Crystal  System  Functional  Remark  ΔE_diss(0 K) [eV]
gas-phase dissociation MoH2F4⁺ (rearranged) → MoH2F3⁺ (rearranged) + F  -  ωB97M-V//ωB97X-D3(BJ)  not checked against measurements  4.17
Sb(NH₂)₂⁺ → NH₂⁺ + Sb(NH₂) (gas phase)  -  ωB97M-V//ωB97X-D3(BJ)  not checked against measurements; a ground state's spin is unsure  7.29
gas-phase dissociation TiCp2Cl⁺ → TiCp2⁺ + Cl  -  ωB97M-V//ωB97X-D3(BJ)  not checked against measurements  3.16
gas-phase dissociation Rh(hfac)(CO)2⁻ → Rh(CO)2⁻ + hfac  hfac: hexafluoroacetylacetonato  ωB97M-V//ωB97X-D3(BJ)  not checked against measurements  4.31
gas-phase dissociation Nb(NtBu)(OH)3⁻ → Nb(OH)3⁻ + NtBu  -  ωB97M-V//ωB97X-D3(BJ)  not checked against measurements  5.23
gas-phase dissociation SnMe3(SiH3)⁻ → SnMe2(SiH3) + CH3⁻  -  ωB97M-V//ωB97X-D3(BJ)  not checked against measurements; the ion is at best metastable  2.57
unimolecular decomposition InCl₂I⁻ → I⁻ + InCl₂ in vacuum  -  ωB97M-V//ωB97X-D3(BJ)  not checked against measurements  2.06
the gas-phase dissociation MoCp2(OH)⁻ → MoCp2⁻ + OH  -  ωB97M-V//ωB97X-D3(BJ)  not checked against measurements  3.35
gas-phase dissociation W(NtBu)(NMe2)2⁻ → W(NMe2)2 + NtBu⁻  -  ωB97M-V//ωB97X-D3(BJ)  not checked against measurements; a ground state's spin is unsure  5.67
gas-phase dissociation AlMe(SiH3)⁺ → Al(SiH3) + CH3⁺  -  ωB97M-V//ωB97X-D3(BJ)  not checked against measurements  5.64
gas-phase dissociation BF3(NCMe)⁻ → BF2(NCMe)⁻ + F  NCMe: acetonitrile  ωB97M-V//ωB97X-D3(BJ)  not checked against measurements  5.45
gas-phase fragmentation of TiCl₃Br⁺ to Cl⁺ and neutral TiCl₂Br  -  ωB97M-V//ωB97X-D3(BJ)  not checked against measurements  5.83
the gas-phase dissociation OsOF4⁺ → OsOF3 + F⁺  -  ωB97M-V//ωB97X-D3(BJ)  not checked against measurements; far from the other functionals  9.88
gas-phase fragmentation of B₂Br₄⁺ to Br⁺ and neutral BBr₂BBr  parent molecule: diboron tetrabromide  ωB97M-V//ωB97X-D3(BJ)  not checked against measurements  5.99
gas-phase dissociation Mo(iPr)Cl5⁺ (rearranged) → Mo(iPr)Cl4⁺ (rearranged) + Cl  -  ωB97M-V//ωB97X-D3(BJ)  not checked against measurements  2.22
SiF₂Cl⁻ formation by gas-phase elimination of atomic I from SiF₂ClI⁻  -  ωB97M-V//ωB97X-D3(BJ)  not checked against measurements  1.50
gas-phase dissociation SnH(OMe)⁻ → SnH⁻ + OCH3  -  ωB97M-V//ωB97X-D3(BJ)  not checked against measurements  3.02
the gas-phase dissociation S(OH)(OEt)⁻ (rearranged) → S(OEt) + OH⁻  -  ωB97M-V//ωB97X-D3(BJ)  not checked against measurements  2.59
ScH⁺ → H⁺ + Sc (gas phase)  -  ωB97M-V//ωB97X-D3(BJ)  not checked against measurements  9.51
the gas-phase dissociation SiMe(NHMe)⁺ → Si(NHMe) + CH3⁺  -  ωB97M-V//ωB97X-D3(BJ)  not checked against measurements  5.14
the gas-phase dissociation SnF⁺ → Sn⁺ + F  -  ωB97M-V//ωB97X-D3(BJ)  not checked against measurements  4.74
gas-phase dissociation GeCl4(NMe3)⁺ (in loosely held pieces) → GeCl4 + NMe3⁺  -  ωB97M-V//ωB97X-D3(BJ)  not checked against measurements  0.32
gas-phase dissociation GeMe2(SiH3)⁻ → GeMe2 + SiH3⁻  -  ωB97M-V//ωB97X-D3(BJ)  not checked against measurements; a structure keeps a stray imaginary mode  2.07
the gas-phase dissociation SOI2⁻ → SI2⁻ + O  -  ωB97M-V//ωB97X-D3(BJ)  not checked against measurements  4.41